Task: estimate the CAM-B3LYP result for HfSeS [P-3m1] (superlattice with a 2 + 2 repeat) (remark: doubtful: differences from other cells or methods may come from unequal k-meshes, smearings or other settings).
Answer: calculated E_g 4.08 eV

Q: What does WC give for Zr2AlC [P63/mmc] (at the lattice parameters of Nb2AlC)?
A: The calculated E_g is 0.00 eV.

Task: estimate the hybrid DFT (HSE06) result for Ge2Si [Imm2] (under uniaxial strain of -1.5% in the [001] direction).
Answer: calculated E_g 0.84 eV

Task: estimate the DFT (LDA) result for Li2CaBr4 [C2/m].
Answer: calculated E_g 4.34 eV

Task: estimate the hybrid DFT (HSE06) result for rhombohedral KNbO3 [R3m] (+1% biaxial strain in the (0001) plane).
Answer: calculated E_g 3.62 eV

Q: What does DFT (LDA) give for ordered Si0.5Sn0.5 [R-3m] (under uniaxial strain of -0.5% in the [0001] direction)?
A: The calculated E_g is 0.00 eV.

Q: What does hybrid DFT (HSE06) give for Zn3STe2 [P-3m1]?
A: The calculated E_g is 0.00 eV.

Q: What does hybrid DFT (HSE06) give for CdSnS2 [C2/m] (+2.4% equibiaxial strain in (001))?
A: The calculated E_g is 0.29 eV.